Simulation summary

formula; system; theory; remark; isotropic hyperfine constant a_iso of vanadium-51 [MHz]; vanadium-51 axial hyperfine parameter b (with A∥ = a + 2b) [MHz]
4H-carborundum; vanadium on the Si site, 4H polytype, charge 0, spin 1/2, on the quasi-cubic site of Si, about Cs symmetry, nucleus: V with 4 C at 1.95 to 1.99 Å, part of the defect and with the most spin; PBEsol on HSE06 geometries; "transition-metal guests' couplings missed their lab check; a mean over unlike nuclei or directions; not a gapped ground state in this method; the orbital term is left out, and may be large"; -55.9; -44.2